Computed values

* Ruddlesden-Popper Sr3Cr2O7: r2SCAN+U mean Bader basin volume (Sr) 15.6 Å³, mean Bader basin volume (Cr) 6.6 Å³, mean Bader basin volume (O) 12.4 Å³
* orthorhombic LaY2Ag4Sn4 (Immm): r²SCAN mean Bader basin volume (La) 24.3 Å³, mean Bader basin volume (Y) 17.5 Å³, mean Bader basin volume (Ag) 22.4 Å³, mean Bader basin volume (Sn) 28.5 Å³